revTPSS run on W4Al [I4/m, No. 87] finished: net moment = 0.00 μB/atom
HSEsol run on Cs16TlAg8Bi7Cl48 [Fm-3m, No. 225] finished: volume = 30.4 Å³/atom
r²SCAN+rVV10 run on BSe [P-62c, No. 190] finished: net moment = 0.00 μB/atom
r2SCAN meta-GGA run on Hf3O4(CO4) [I-42m, No. 121] finished: density = 9.32 g/cm³, energy above competing phases = 200 meV/atom, cohesive energy = 7.11 eV/atom
r²SCAN+rVV10 run on Mg2NiN2 [R-3m, No. 166] (remark: the magnetic order is undecided) finished: largest atomic moment = 1.22 μB, magnetisation = 0.00 T
r2SCAN meta-GGA run on Mg6Ni16P7 [Fm-3m, No. 225] finished: volume = 11.7 Å³/atom
r2SCAN meta-GGA run on Li4CaGd2Al2N6 [C2/m, No. 12] finished: density = 4.91 g/cm³, cohesive energy = 4.71 eV/atom
r²SCAN+rVV10 run on Ac2MgSiN4 [P2_1/m, No. 11] finished: volume = 14.8 Å³/atom
r²SCAN+rVV10 run on Hf3Ti3Ru8Sn2 [Pm-3m] finished: density = 11.46 g/cm³, energy above competing phases = 39 meV/atom, cohesive energy = 6.69 eV/atom, states at Fermi level = 0.09 per eV per atom
r2SCAN meta-GGA run on Fe4Sb2O9 (100) surface [Pbam, No. 55] finished: surface energy = 0.71 J/m2
r2SCAN meta-GGA run on Na3LiW2Mo4Se8 [P-1, No. 2] finished: theoretical band gap = 1.25 eV
r2SCAN meta-GGA run on Zr2CN (10-14) surface [R-3m, No. 166] finished: work function = 2.75 eV
r2SCAN meta-GGA run on Sr6Mn2Fe2O13 [P4/mmm, No. 123], O_i defect finished: binding energy of one added O atom = 1.38 eV, volume that one added O atom takes up = -1.1 Å³, change of the cell's net moment with one O atom added = 0.00 μB, size of the change of volume on adding one O atom = 1.1 Å³
r2SCAN meta-GGA run on TiCoAs [P-62m] finished: bulk modulus = 180 GPa
HSE06 hybrid DFT run on BaGe [P2_1/c, No. 14] finished: theoretical band gap = 0.48 eV
r2SCAN meta-GGA run on SrBiAlTiO6 (01-12) surface [R3, No. 146] finished: surface energy = 0.98 J/m2
DFT (PBEsol) run on NbSn3 [P4_2/mnm, No. 136] finished: net moment = 0.00 μB/atom
r2SCAN meta-GGA run on Sc6Fe2Al [Immm] finished: bulk modulus = 70 GPa
r²SCAN+rVV10 run on CsCuTiTe3 [Cmcm] finished: shear modulus = 19 GPa, Young's modulus = 48 GPa
r2SCAN meta-GGA run on Mn5As4 (130) surface [Cmc2_1, No. 36] finished: surface energy = 0.86 J/m2
HSE06 hybrid DFT run on Mg38GeO40 [P1, No. 1], elements: metals finished: energy of the cheapest swap of two unlike atoms = 0.07 eV
r2SCAN meta-GGA run on LuScC [R3, No. 146] finished: volume = 18.7 Å³/atom
r²SCAN+rVV10 run on ordered Bi2Te0.5Se2.5 (0001) surface [P-3m1, No. 164] finished: surface energy = 0.14 J/m2
HSE06 hybrid DFT run on Zn2InTaO6 [R3, No. 146] finished: theoretical least direct gap = 4.72 eV
r2SCAN meta-GGA run on Ga4Al12GeAs15 [R3m, No. 160] finished: volume = 22.9 Å³/atom
r2SCAN meta-GGA run on Ni8Ir2Zn8PbTe2 [I4/mmm, No. 139] finished: density = 9.93 g/cm³, energy above competing phases = 98 meV/atom, cohesive energy = 3.54 eV/atom, states at Fermi level = 0.52 per eV per atom
r2SCAN meta-GGA run on TlLa3Hf5Se3S10 [C2/m, No. 12] finished: net moment = 0.00 μB/atom
r2SCAN meta-GGA run on LiV3O4 [Pm-3m, No. 221] finished: largest atomic moment = 1.87 μB, magnetisation = 0.00 T, size of the spin polarisation at Fermi level = 0.00 %, lead of parallel spins over the best other order = -322 meV per magnetic atom
the study of adsorption in HSE06 (starting from r²SCAN's structures) run on NaCuSe [P63/mmc], (11-24) surface finished: adsorption energy of CO by HSE06 = -0.52 eV
r2SCAN meta-GGA run on Pt3Sb (110) surface [Pm-3m, No. 221] finished: surface energy = 0.33 J/m2
the study of a defect in HSE06 (on r²SCAN's structures) run on AcTaO4 [I4_1/a, No. 88], W_Ta defect finished: dopant donor level below the conduction-band bottom, by HSE06 = 2.20 eV, defect's acceptor level by HSE06, above the valence-band top = 5.47 eV, defect's deepest level by HSE06, from the nearer band edge = 2.20 eV
r2SCAN meta-GGA run on ordered In0.5Al0.5F2 [Cc, No. 9] finished: net moment = 0.00 μB/atom